Computed values

Calculations on La2Y3ScO9 (P3m1) with MS1 (remark: doubtful: it includes the strain energy of another functional's geometry) yield a ΔE_f of -3.59 eV/atom. With hybrid DFT (HSE06), we obtain for LaIr2AsSi (I4mm) a ΔE_f of -1.06 eV/atom. Calculations on CoPt2Ni5 (I4/mmm) with WC (remark: doubtful: it includes the strain energy of another functional's geometry) yield a ΔE_f of -0.01 eV/atom. With LAK, we obtain for Hf2SiPTe2 (P-4m2) (remark: doubtful: it includes the strain energy of another functional's geometry) a ΔE_f of -0.74 eV/atom. With DFT (LDA), we obtain for PtMoSe4 (C2/m) (remark: doubtful: it includes the strain energy of another functional's geometry) a ΔE_f of -0.28 eV/atom. Calculations on Mo4Pt5Pd (P4/mmm) with DFT (PBEsol) yield a ΔE_f of -0.29 eV/atom. With DFT (PBEsol), we obtain for Tl3Bi3Te5Se (Cm) a ΔE_f of -0.27 eV/atom. With DFT (PBEsol), we obtain for Ti5MoCo4 (P4/mmm) a ΔE_f of -0.35 eV/atom. With BEEF-vdW, we obtain for TiAgGe2 (P4/nmm) a ΔE_f of -0.16 eV/atom. Calculations on CsTl2OCl (P4/mbm) with MACE-MPA-0 (machine-learned potential) yield a ΔE_f of -0.98 eV/atom. With hybrid DFT (HSE06), we obtain for Pb3ZnSnS5 (R3m) a ΔE_f of -0.48 eV/atom. Calculations on Pd2Pb3 (P6_3/mmc) with DFT (r2SCAN) yield a ΔE_f of -0.25 eV/atom.